Computed values

Q: What does r2SCAN meta-GGA give for BeMoO4 (space group I-4)?
A: The average volume per atom is 19.1 A^3/atom.